{"formula": "Ge(100)-(2×1), with one SH and one H on each dimer, and every SH on the same side of the row", "case": "band of the antisymmetric deformation of CH3 bonded to Si (6 modes per cell) at the reacting site after the step S-H* + SiMe3(NMe2) → S-SiMe3* + HNMe2, 1.3 nm² cell", "xc": "PBEsol", "remark": "not checked against measurements; the product may have lower forms; rough, from few k-points", "total in-plane IR intensity per cell (both components added) [km/mol]": 45}
{"formula": "gas-phase oxidative addition Ru(chd)(CO)2 + HBr → RuH(chd)Br(CO)2", "case": "chd: 1,3-cyclohexadiene", "xc": "ωB97M-V//ωB97X-D3(BJ)", "remark": "this method missed its lab check on transition metals' reaction enthalpies; the path may end in a higher isomer of the product", "enthalpy of reaction at 298 K [kJ mol⁻¹]": -132.4, "reaction Gibbs energy ΔrG at 100 °C and 1 bar [kJ mol⁻¹]": -72.7, "reaction Gibbs energy ΔrG at 200 °C and 1 bar [kJ mol⁻¹]": -56.4, "reaction Gibbs energy ΔrG at 300 °C and 1 bar [kJ mol⁻¹]": -40.2, "reaction Gibbs energy ΔrG at 400 °C and 1 bar [kJ mol⁻¹]": -24.0}